Computed values

AlIn2Ga3Sb6 (space group P31m) by revPBE (remark: doubtful: it includes the strain energy of another functional's geometry) => energy of mixing from InGaSb2 and AlGaSb2 in the P3m1 structure -2.408 meV/atom